Ca3Zn3Al (space group C2/m) by r²SCAN -> Drude plasma frequency 3.52 eV, root mean square (RMS) electron velocity on the Fermi surface 4.62 ×10⁵ m/s, ρ_0λ product 20.1 ×10⁻¹⁶ Ω m², lowest plasma frequency ω_p 2.72 eV, ω_p,max 4.65 eV, product of bulk resistivity and mean free path (ρ_0λ) along the optimal axis 12.5 ×10⁻¹⁶ Ω m²
Hf3CuZn12 (space group P4/mmm) by r²SCAN -> Drude plasma frequency 4.69 eV, root mean square (RMS) electron velocity on the Fermi surface 6.29 ×10⁵ m/s, ρ_0λ product 15.1 ×10⁻¹⁶ Ω m², lowest plasma frequency ω_p 3.04 eV, ω_p,max 5.33 eV, product of bulk resistivity and mean free path (ρ_0λ) along the optimal axis 12.0 ×10⁻¹⁶ Ω m²